Ge3SSeTe [Cm], (010) surface, 9.9 Å film
functional: LDA
ionization potential: 5.0 eV

Cl3KMn [P4/mbm], (100) surface plane, t_film = 10.3 Å
functional: r²SCAN
remark: not the ground state
surface formation energy: 0.2 J/m^2

spinel Ga2O4Zn [Fd-3m]
functional: PBEsol+D3(BJ)
computed largest energy gap near the Fermi level: 2.522 eV
computed HOMO-LUMO gap: 2.522 eV

GeKS4Y [P21], Te-on-S substitution (site 3 of 4), site fraction 1/16
functional: HSE06
lattice parameter along the a axis: 6.564 Å
b-axis length: 6.777 Å
lattice parameter c: 8.807 Å
avg. dopant–NN distance: 2.532 Å
lattice volume change on a per-atom basis: 3.267 %

Mg2Sr3 [P4/mmm]
functional: MS1
DOS within ~0.4 eV of E_F: 0.941 states/eV per atom

AsGa2In2P3 [Pm], neutral Ga-on-As antisite defect (next to 3 Ga and 1 In), 32-atom supercell, referenced to the pure elements
functional: PBEsol
remark: doubtful
E_f: 1.7 eV

trirutile Cr2O6W, neutral Cr vacancy, supercell of 36 atoms
functional: r²SCAN
remark: not the ground state
mean radial displacement of the defect's first coordination shell (positive outward): 0.138 Å
largest displacement of a host atom: 0.261 Å

HfSe3, S-on-Se substitution (3-fold site) in a sheet, site fraction 1/48
functional: r²SCAN
lattice parameter along the a axis: 3.741 Å
b-axis length: 5.449 Å
distance between the outermost atomic planes: 6.269 Å
avg. dopant–NN distance: 2.228 Å
per-atom area change ΔA/A_0: -0.201 %

CrCuO3SSr2 [P4/nmm], (100) surface plane, t_film = 3.9 Å
functional: HSE06
average distance from each atom to its closest neighbor: 2.090 Å
vertical distance between the film's topmost and bottommost nuclei: 4.069 Å
shortest interatomic contact: 1.840 Å

NZr4 [Pm-3m], neutral N vacancy, N-rich environment, 40 atoms per supercell
functional: vdW-DF3-opt2
E_f: 4.3 eV

BBaPRu2 [I4mm]
functional: PBEsol
wavenumber of the lowest-lying optical phonon at the Brillouin zone centre (negative if imaginary): 80.36 cm^-1

Ir4N5P3 [P1]
functional: PBEsol
remark: doubtful
directionally averaged hole effective mass (harmonic mean): 0.441 m_0

Pd7Cu4Ga [P-3m1], (10-10) surface, 7.3 Å film
functional: PBEsol
workfunction: 5.1 eV

AuBaPd2 [R-3m]
functional: LDA
DOS within ~0.2 eV of E_F: 0.386 states/eV per atom
average Fermi velocity: 7.449 10⁵ m/s

FePTi [P-62m], (10-10) surface plane, t_film = 15.3 Å
functional: PBEsol
net spin moment: 0.2 μB per atom

CsMo2O8V [P-3m1], (10-10) surface plane, t_film = 4.9 Å
functional: r²SCAN
EA: 4.7 eV

CN2Nb3 [P-6m2], neutral Nb vacancy (site 3 of 3), 48-atom supercell, referenced to the pure elements
functional: HSE06
remark: doubtful: it includes the strain energy of another functional's geometry
E_f: 4.5 eV

O4SiSr2 [P21/m], (010) surface plane, t_film = 14.2 Å
functional: HISS
ionization potential: 7.2 eV

GaGeSb [P-3m1], neutral Ge vacancy, supercell of 24 atoms
functional: PBEsol
mean radial displacement of the defect's first coordination shell (positive outward): -0.336 Å
largest displacement of a host atom: 0.821 Å

KNa2YCl6 [R3], neutral Cl vacancy (site 1 of 2), 30-atom cell
functional: v2-sregTM
total spin magnetic moment of the cell: 1.019 Bohr magnetons
maximum local spin moment: 0.222 Bohr magnetons

Ba6S2Se3 [C2]
functional: PBEsol
heat of formation: -1.9 eV/atom

K2NiF4-type O4RuSr2, Cl-on-O substitution (next to 1 Ru), site fraction 1/20
functional: r²SCAN
DOS within ~0.4 eV of E_F: 0.469 states/eV per atom

Zr6GeSb2 [P-62m], (10-10) surface, 19.5 Å film
functional: r²SCAN+SOC
DOS within ~0.2 eV of E_F: 0.622 states/eV per atom

L12 Fe3Pt [Pm-3m], Cd-on-Pt substitution, site fraction 1/8
functional: HSE06
remark: doubtful: the cells may be in different spin or electronic states, so their differences needn't come from the stated change
DOS within ~0.4 eV of E_F: 0.277 states/eV per atom
DOS spin polarization near E_F: -24.48 %
total spin magnetic moment of the cell: 77.38 Bohr magnetons
maximum local spin moment: 3.289 Bohr magnetons

Mg7In2 [P-31m]
functional: PBEsol
heat of formation: -0.1 eV/atom

Pb2Sn2SeTe3 [C2/m], (010) surface, 8.9 Å film
functional: HSE06
computed direct band gap: 1.097 eV

Ga2Mg3O8Sn [Cm], Al-on-Mg substitution (site 1 of 3), site fraction 1/6
functional: HSE06
remark: doubtful: it includes the strain energy of another functional's geometry
substitution energy: 0.1 eV

CrPd9Cu2 [P4/mmm], neutral Pd vacancy (site 3 of 4), 48-atom cell, from the pure elements
functional: r²SCAN
remark: not the ground state
E_f: 1.3 eV

Ag2BiSbSe4 [Imma]
functional: HSE06
lattice parameter along the a axis: 8.175 Å
b-axis length: 8.241 Å
lattice parameter c: 11.61 Å
density ρ: 7.323 g/cm³
average distance from each atom to its closest neighbor: 2.887 Å
shortest interatomic contact: 2.871 Å

zinc-blende ZnS [F-43m], Sc substituting for Zn, 1 in 27
functional: BEEF-vdW
remark: doubtful: the moment doesn't fit the electron count, so bands are partly filled on this k-mesh
computed largest energy gap near the Fermi level: 2.314 eV
computed HOMO-LUMO gap: 0.000 eV
experiment: ZnS (sphalerite, F-43m): band gap = 3.8 eV (p-type)

AsSe5Y6 [C2/m], (010) surface plane, t_film = 18.1 Å
functional: GAM
remark: doubtful: it includes the strain energy of another functional's geometry
surface formation energy: 0.7 J/m^2

AuBaGeIn2 [I4mm], neutral Au vacancy, supercell of 25 atoms
functional: BEEF-vdW
DOS within ~0.4 eV of E_F: 0.398 states/eV per atom